Compound & Symmetry & Case & Method & Remark & Result \\
\hline
Si3Ge (space group P-4m2) in which B replaces 2.08% of the Si atoms (7.5×10²⁰ cm⁻³) & - & ordered alloy, periodic array of neutral dopants, site beside 4 Si, at the undoped r2SCAN lattice, site symmetry -42m, no spin-orbit coupling & TASK on r²SCAN geometries & not checked against measurements; another form is close in energy, and other methods may prefer it & Fermi level below the valence band edge (undoped host with as many holes in jellium) 0.317 eV \\
amorphous InGaZnO4 (cooled at 270 K/ps) & - & Ga atom (bonded to 5 O; 3.64 Å from the defect) at interstitial H (charge +1; as a hydroxyl; nearest metals Ga at 2.3 Å, Ga at 2.5 Å, In at 3.2 Å, Ga at 3.4 Å and In at 3.5 Å) & LAK on r²SCAN geometries & such values missed their lab check; a learned potential made the glass; includes a lasting rearrangement of the glass & quadrupole coupling C_Q of ⁷¹Ga 9.4 MHz \\
Ag at the Σ5 (310)[001] symmetric tilt grain boundary in fcc Rh & - & substituting on the most compressed Rh site, one solute atom per 0.91 nm² & r²SCAN & this method missed its lab check & segregation energy from a substitutional site in bulk Rh (negative if bound) 0.03 eV \\
amorphous In-Ga-Zn oxide (In:Ga:Zn = 10:1:1) & - & O atom (bonded to 3 In; 3.86 Å from the defect) at interstitial H (charge -1; as a hydroxyl; nearest metals In at 2.6 Å, Ga at 2.6 Å, Ga at 2.8 Å, In at 2.8 Å and In at 3.1 Å) & r²SCAN & such values missed their lab check; a learned potential made the glass; it may ionize in a larger cell; metals trap two of the electrons, and in HSE06 such forms are almost never as stable as charge +1; includes a lasting rearrangement of the glass & quadrupole coupling C_Q of ¹⁷O 4.33 MHz; field-gradient asymmetry η 0.44 \\
silicon-I & - & Au-H pair (Au_Si–H_i), charge state -1, C1 symmetry, close to Cs & HSE06 at r²SCAN's lattice & - & bond length H-Au (at the defect, 64-site cell, one k-point) 1.620 Å \\
wet-etch step in which HCl in water breaks the Ti-O bond of the TiO2 cluster model TiF3-OTi(OH)3 & - & microsolvated by 3 additional H2O, c(preassociated etchant) = 1 mol/L, entering ligand first adds to the metal center & LC-ωPBE-D3(BJ)/SMD//B3LYP-D4 & this method missed its lab check; includes the metal's uptake of water; the metal may hold too few waters; forms with a further bridge, which can be much lower, were left out & Gibbs energy of the product complex relative to the separated reactants (25 °C) -9.6 kJ/mol \\
H2O adsorbed on hydroxylated wurtzite ZnO(10-10), with 3.0 terminal OH, 3.0 bridging OH and 3.0 H2O per nm² & - & 0.75 intact molecules per nm² & RPBE-D3//r²SCAN+rVV10 & not checked against measurements & adsorption energy (negative if bound) -0.52 eV \\
gaseous RuF3(NH2) & - & name: amidotrifluororuthenium & ωB97X-D3(BJ) & a ground state's spin is unsure & highest Hirshfeld spin population on one F atom 0.20; Hirshfeld spin population on the amido ligand 0.50 \\
alpha-Al2O3 & R-3c & interstitial H, charge +1, no free-carrier scattering, 1e20 defects/cm³ & HSE06 (partly with r²SCAN force constants) + T-matrix and Boltzmann transport & the same calculation in r2SCAN missed its lab check on dopants that give free carriers; the defect's scattering is probably a little low & lattice thermal conductivity at 300 K (perpendicular to c) 34.0 W/(m K); lattice thermal conductivity at 300 K (along c) 35.4 W/(m K) \\
(11-22) symmetric tilt boundary about the [1-100] axis in hexagonal close-packed Os & - & - & RPBE & not checked against measurements & work of separation 6.29 J/m² \\
reaction ZrI4* + SiH3* → ZrI3* + SiH3I* on Si-terminated ZrSi2(021) (axes c < a < b) & - & - & RPBE//rev-vdW-DF2 & this method puts whole depositions too far uphill & reaction energy (each species adsorbed separately) 0.89 eV \\
amorphous InGaZnO_x (In/Ga/Zn molar ratio 5/1/6) & - & O atom (neighbours Ga at 1.86 Å (which has 4 O), Zn at 1.99 Å (4 O), Zn at 2.00 Å (5 O), In at 2.42 Å (6 O); 2.08 Å from the defect) at an O vacancy (charge +2; the missing O was bonded to 2 In and 2 Zn; nearest metals Zn at 2.3 Å, In at 2.4 Å, Zn at 2.5 Å, In at 2.6 Å and Zn at 3.0 Å), 1 eV broadening, energies calibrated against the measured ZnO peak & LAK with a full core hole on r²SCAN geometries & not checked against measurements; a learned potential made the glass & peak cross-section of the O K-edge absorption (1st of 4 peaks) 1.08 Mb; peak cross-section of the O K-edge absorption (2nd of 4 peaks) 0.69 Mb; peak cross-section of the O K-edge absorption (3rd of 4 peaks) 0.51 Mb; peak cross-section of the O K-edge absorption (4th of 4 peaks) 0.49 Mb \\
[Co(C2H7O7P2)(H2O)4]⁺ cation in water & - & octahedral, quartet, ligand bound by 2 phosphoryl O, protonated at alcohol O and phosphoryl O ×3; ligand, in any protonation state: 1-hydroxyethane-1,1-diphosphonate & ωB97M-V/SMD//B3LYP-D4 with no outer waters & - & intrinsic atomic orbital charge on Co 1.43 e; intrinsic atomic orbital charge on the 1-hydroxyethane-1,1-diphosphonate ligand -0.79 e; mean intrinsic atomic orbital charge per water ligand 0.09 e; intrinsic atomic orbital charge on the most positive H 0.444 e; spin population on Co 2.80 \\
Cl adsorbed on the Al-terminated γ-TiAl(110) surface & - & - & rev-vdW-DF2 & this method missed its lab check & adsorption energy (negative if bound) -3.61 eV; formation energy (against HCl(g) and H2(g)) -1.33 eV \\
niobium arsenide & I41md & isolated 0.52 nm thick (100) slab, 3 monolayers, 300 K, transport along [010], projected onto atomic spheres & r²SCAN & magnetic here, unlike the bulk, perhaps spuriously & share of the ballistic conductance (layer 1 from the top, Nb/As) 35.4 %; share of the ballistic conductance (layer 2 from the top, Nb/As) 29.3 % \\
gas-phase dissociative electron attachment e⁻ + dmap → CH2NMe2⁻ + MeCHO & - & parent molecule: 1-dimethylamino-2-propoxyl radical & ωB97M-V//ωB97X-D3(BJ) & not checked against measurements & thermochemical threshold energy at 0 K 0.30 eV \\
amorphous InGaZnO_x (In/Ga/Zn molar ratio 2/2/1) & - & O atom (of a hydroxyl; neighbours Ga at 1.97 Å (which has 5 O), Ga at 1.99 Å (5 O), Zn at 2.37 Å (5 O); H at 0.990 Å; 0.99 Å from the defect) at interstitial H (charge +1; as a hydroxyl; nearest metals Ga at 2.3 Å, Ga at 2.5 Å, Ga at 2.5 Å, In at 2.6 Å and Zn at 3.0 Å) & HSE06 on r²SCAN geometries & such values missed their lab check; a learned potential made the glass & quadrupole coupling C_Q of ¹⁷O -5.07 MHz; field-gradient asymmetry η 0.43 \\
glassy TiO2 & - & reaction Ti-O + H2 → Ti-H + H-O of one molecule with one Ti-O bond, one site picked for a low-lying product, d(Ti–O) = 1.82 Å, ∠Ti–O–Ti = 146°, attacked Ti bound to 5 O, leaving O to 2 Ti & r²SCAN+rVV10 & this method missed its lab check on reaction energies; a learned potential made the glass; other bonds change too; the search is unsure in glasses with a metal; reducing the cations instead may be far more favourable; the attacked bond doesn't fully break & free energy of reaction (each gas at 1 bar, 25 °C) 1.00 eV; free energy of reaction (each gas at 1 bar, 400 °C) 1.51 eV; free energy of reaction (each gas at 1 bar, 900 °C) 2.21 eV \\
neutral Mo atom interacting with a neutral Tc atom in vacuum & - & lowest-energy state found, separate α and β spatial orbitals & scalar-relativistic r²SCAN & - & expectation value of S² (0.7 Å apart) 3.76; expectation value of S² (0.8 Å apart) 0.96; expectation value of S² (0.9 Å apart) 0.77; expectation value of S² (1 Å apart) 0.77; expectation value of S² (1.1 Å apart) 0.89; expectation value of S² (1.2 Å apart) 0.96 \\
ruthenium aluminide & Pm-3m & tensile axis [111], superimposed isotropic tension held at 2 GPa, remaining stresses relaxed, with the hydrostatically expanded crystal as the stress and strain reference & RPBE & not checked against measurements; in r2SCAN an instability sets in before the peak & ideal tensile strength (first peak of the true stress) 19.9 GPa; engineering tensile strain at the peak stress 17.5 % \\
gas-phase dissociation Ni(MeCp)F⁻ → Ni(MeCp) + F⁻ & - & - & ωB97M-V//ωB97X-D3(BJ) & not checked against measurements; the double hybrid and the other functionals disagree & dissociation energy at 0 K 3.01 eV \\
the reaction AlHBr* → AlH* + Br* on Al/Sc-terminated Al3Sc(111) & - & - & rev-vdW-DF2 & - & Al-Br distance in the transition state (breaking bond) 3.30 Å; magnitude of the transition state's imaginary frequency (rigid slab) 35 cm-1; zero-point correction to the forward barrier -0.03 eV \\
gas-phase dissociation GaMe2(nBu)⁺ → GaMe2 + nBu⁺ (rearranged) & - & - & ωB97M-V//ωB97X-D3(BJ) & not checked against measurements & dissociation energy at 0 K 2.05 eV \\
gaseous TeO(OH) & - & name: hydroxooxotellurium & binary-encounter-Bethe (BEB) theory on Hartree-Fock orbitals with an ωB97M-V threshold & not checked against measurements & total electron-impact ionization cross section at 10 eV 0.109 Å²; total electron-impact ionization cross section at 12 eV 0.397 Å²; total electron-impact ionization cross section at 15 eV 1.03 Å²; total electron-impact ionization cross section at 20 eV 2.50 Å²; total electron-impact ionization cross section at 30 eV 4.71 Å²; total electron-impact ionization cross section at 50 eV 6.62 Å² \\